LaOH (space group F-43m), (110) surface, 7.9 Å film by r2SCAN → surface energy 0.80 J/m²
CsNaHgTe2 (space group I-4m2), (100) surface, 11.9 Å film by r2SCAN → surface energy 0.28 J/m²
(001)-oriented Li2SnF6 surface (space group P42/mnm), 9.2 Å film by r2SCAN → surface energy 0.31 J/m²
(100)-oriented ZnTa2O6 surface (space group Imm2), 5.6 Å film by MACE-MPA-0 (machine-learned potential) → surface energy 0.64 J/m²